Calculated properties

With HSE06, we obtain for a complex of Sr substituting for La and a vacant O site in hexagonal La2O3 in P-3m1, trigonal (charge 0, spin 1/2, on the O site with 6 La at a mean 2.73 Å, about Cs symmetry, nucleus: La with 7 O at 2.36 to 2.72 Å, 6.18 Å from the atom with the most spin) (remark: the isotropic part lacks core polarization) an isotropic hyperfine constant a_iso of ¹³⁹La of 11.5 MHz and an anisotropic ¹³⁹La hyperfine coupling constant b (A∥ = a + 2b) of 0.20 MHz.